Q: What does r²SCAN+rVV10 give for the tetragonal (P42/nmc) phase of ZrO2 doped with Sr on 6.25% of cation sites, with 3.12% of the O sites vacant for charge compensation (Zr30Sr2O62 SQS supercell, one configuration, matched to the polar phase's (111) plane at -2% biaxial strain, own lowest-energy orientation) (remark: the tetragonal cell is distorted, and is tetragonal only on average)?
A: The mean Bader charge on Sr atoms is 1.59 e, the mean Bader charge on Zr atoms is 2.69 e and the mean Bader charge on O atoms is -1.35 e.